Simulation summary

Formula	Space group	System	Functional	Result
LiHg2InSe2S2	P-4	+2% biaxial strain in the (001) plane, other dimensions held	PBEsol	m_e* 0.09 m0
Al1 Cu2 Pd1	P4/mmm	-	r2SCAN	ΔE_f -0.41 eV per atom